DFT results

Within r2SCAN ΔSCF on r2SCAN+rVV10 geometries, a B atom (bonded to 3 Cl, and to N of the surface) of intact adsorbed BCl3 on distorted, bare (100) slab of cubic TaN (coverage 0.65 per nm²) (remark: not checked against measurements; the thin slab distorts; the surface is metastable, as it has a lower form; the slab is probably too thin, so it may be 0.4 eV off; a bond of the surface opens) is found to have a core-level B 1s binding-energy shift (relative to B bonded to 3 Cl in gaseous BCl3, after adding the adsorbate-free surface's work function) of -3.70 eV, an initial-state part of the B 1s shift (relative to B bonded to 3 Cl in gaseous BCl3, after adding the adsorbate-free surface's work function) of -1.05 eV and a final-state (screening) part of the B 1s shift (relative to B bonded to 3 Cl in gaseous BCl3, after adding the adsorbate-free surface's work function) of -2.65 eV.
Within r2SCAN ΔSCF on r2SCAN+rVV10 geometries, a B atom (bonded to 3 C, and to O of the surface) of intact adsorbed BMe3 on p(2×2)-O/Ir(111) (0.25 ML, fcc hollow) (coverage 0.98 per nm²) (remark: not checked against measurements) is found to have a core-level B 1s binding-energy shift (relative to B bonded to 3 C in gaseous BMe3, after adding the adsorbate-free surface's work function) of -2.69 eV, an initial-state part of the B 1s shift (relative to B bonded to 3 C in gaseous BMe3, after adding the adsorbate-free surface's work function) of 0.00 eV and a final-state (screening) part of the B 1s shift (relative to B bonded to 3 C in gaseous BMe3, after adding the adsorbate-free surface's work function) of -2.69 eV.
Within r2SCAN ΔSCF, a complex of a Mg-for-Al substitution and a B-for-Al substitution (MgAl–BAl) in AlN (charge -1, atom: B with 4 N at 1.59 to 1.73 Å, part of the defect) (remark: such values missed their lab check, which had only other elements) is found to have a core-level B 1s binding-energy shift (relative to B on Al's site at charge 0) of -0.61 eV, an initial-state part of the B 1s shift (relative to B on Al's site at charge 0) of -0.63 eV and a final-state (screening) part of the B 1s shift (relative to B on Al's site at charge 0) of 0.02 eV.
A B atom (in B2H6; bonded to 4 H) of reacted B2H6 (rearranged) on hydroxylated hexagonal La2O3(0001), with 10.0 OH per nm² (coverage 0.83 per nm²) was studied in r2SCAN ΔSCF on r2SCAN+rVV10 geometries (remark: not checked against measurements; one of several forms of this termination; the surface is metastable, as it has a lower form; other products may be lower; a little less sure, as it converged slowly), where its core-level B 1s binding-energy shift (relative to B bonded to 4 H and B in gaseous B2H6) equals -4.74 eV and its final-state (screening) part of the B 1s shift (relative to B bonded to 4 H and B in gaseous B2H6) equals -2.05 eV.
A B atom (in BCl2; bonded to 2 Cl, and to C of the surface) of reacted BCl3 (split into CH3BCl2 (with CH3 from the slab, with no bond to the surface) and Cl (on Si)) on a-SiO2 terminated by OSi(CH3)3 (2.1 nm⁻²) and OH (2.1 nm⁻²) (coverage 0.69 per nm²) was studied in HSE06 ΔSCF on r2SCAN+rVV10 geometries (remark: not checked against measurements; one small patch, and a learned potential made the glass; the surface is metastable, as it has a lower form; other products may be lower), where its core-level B 1s binding-energy shift (relative to B bonded to 3 Cl in gaseous BCl3) equals -2.51 eV.